{"compound": "rutile germanium dioxide", "system": "vanadium atom occupying a Ge lattice site", "method": "r2SCAN meta-GGA", "Bader charge on V for defect charge state q = +1 [e]": 2.43, "Bader charge on V for defect charge state q = 0 [e]": 2.24, "Bader charge on V for defect charge state q = -1 [e]": 1.98}
{"compound": "tetragonal lead titanate", "system": "vanadium atom occupying a Pb lattice site", "method": "r2SCAN meta-GGA", "remark": "this charge state isn't settled", "Bader charge on V for defect charge state q = -1 [e]": 1.37}